O6SbSe2 (space group R3, No. 146) by r2SCAN+rVV10 → average Bader volume of Sb 12.0 Å³, average Bader volume of Se 15.5 Å³, average Bader volume of O 15.0 Å³
Co2F7Na2 (space group C2/m, No. 12) by HSE06 → calculated energy gap 1.55 eV
Ag5Pd (space group Immm, No. 71) by r2SCAN → formation energy 0.03 eV atom⁻¹
As6Ce2PuSr3 (space group C2/m, No. 12) by r2SCAN+rVV10 → largest sphere-integrated spin magnetic moment 4.40 Bohr magnetons
NiPd12Cu6 (space group R-3) by r2SCAN → magnetic moment per atom 0.16 Bohr magnetons per atom
Cd2Cl9K3Mg (space group P-3m1, No. 164) by r2SCAN+rVV10 → electron density-of-states effective mass 0.33 mₑ, Nc at 300 K 4.7e+18 per cm³, energy separation between the two lowest conduction bands 2.32 eV, hole effective mass 2.8 mₑ, hole density-of-states effective mass 11 mₑ, effective density of states for holes at T = 300 K 8.7e+20 per cm³
Ir2NbRu (space group P4/mmm, No. 123) by r2SCAN (remark: metallic, and in good metals electrons carry most of the heat) → carrier thermal conductivity at 300 K according to the Wiedemann–Franz law 72 W/(m K), bulk/shear modulus ratio 1.74, longitudinal sound velocity 5.91 km/s, S-wave velocity VS 3.37 km/s, average sound velocity 3.75 km/s, Debye temperature θD 455 K, minimum lattice thermal conductivity κ_min 1.2 W/(m K)
PtSb2Sr3 (space group Pnma, No. 62) by HSE06 → calculated lowest direct bandgap 0.41 eV, calculated band gap in the presence of spin-orbit coupling 0.39 eV, calculated lowest direct bandgap including spin-orbit interaction 0.43 eV
Ca3I3P (space group P21/m, No. 11) by r2SCAN+rVV10 → average Bader volume of Ca 14.5 Å³, average Bader volume of P 40.2 Å³, average Bader volume of I 49.6 Å³
Hf2P2Sc (space group P4/mbm, No. 127) by r2SCAN → optical dielectric constant (real part, 633 nm) 4.7, ε2 at 633 nm 19
B3Hf2 (space group Cmcm, No. 63) by r2SCAN (remark: metallic, and in good metals electrons carry most of the heat) → Wiedemann–Franz estimate of the electron thermal conductivity in PBEsol at 300 K 43 W/(m K), bulk/shear modulus ratio 1.08, longitudinal sound velocity 6.65 km/s, S-wave velocity VS 4.28 km/s, average sound velocity 4.70 km/s, Debye temperature θD 628 K, minimum lattice thermal conductivity κ_min 1.7 W/(m K)
Ca2Cs2NpS6 (space group C2/m, No. 12) by r2SCAN+rVV10 → electron effective mass along b 2.1 mₑ, conduction-band effective mass along the bc-plane normal 5.0 mₑ, electron effective mass along c 13 mₑ